Simulation summary

Crystal  Symmetry  System  Method  Result
nevskite (bismuth monoselenide)  -  (0001) biaxial strain, ε = +1%  GFN1-xTB (tight binding)  E_strain 1.192 meV atom⁻¹; mean biaxial stress (tension positive) 0.714 GPa
InScO3 (indium scandium oxide)  R3m, No. 160  -  SevenNet-0+D3(BJ) (machine-learned potential)  formation energy from the elements -2.61 eV atom⁻¹